Calculated properties

transition-state theory on rev-vdW-DF2//r2SCAN+rVV10 (no better than guessing on published processes) run on bare Cu(111) surface relative to amorphous SiO2 with 4.1 OH nm⁻², initial uptake of trichloro(cyclopentadienyl)hafnium after the inhibitor (dimethylamino)trimethylsilane (100 Pa; a full layer wherever it stays), precursor gas at 10 Pa (remark: this method missed its lab check on sticking probabilities; first steps on ideal surfaces, not a film's selectivity; one patch of a glass that a learned potential made; the limits are for a further step that takes 1 s or no time; the slab has a lower form; this approach missed its lab check on selectivity; uptake on SiO2 may be too high) finished: lower bound on log10 of the ratio of uptake rates, Cu(111) to SiO2, at 150 °C = 15.3, lower bound on log10 of the ratio of uptake rates, Cu(111) to SiO2, at 250 °C = 10.2, log10(uptake rate on Cu(111) / uptake rate on SiO2) at 150 °C, upper limit = 24.8, log10(uptake rate on Cu(111) / uptake rate on SiO2) at 250 °C, upper limit = 20.7